Calculated properties

La$_5$YO$_9$ in P3m1, #156 (shear strain of +2.25% between the [0001] and [1$\bar{1}$00] directions) was studied in PBE (remark: doubtful), where its m$_h$* (harmonic average over directions) equals 4.325 m_0.